According to DFT (r2SCAN), C2CaRu2 in Fddd has a magnetization M of 0.00 Bohr magnetons per atom.